First-principles data

When FeSi2 (iron disilicide) (P6/mmm, #191) is calculated with optB88-vdW (remark: doubtful: it includes the strain energy of another functional's geometry), the energy relative to the Cmce structure is 723.1 meV/atom.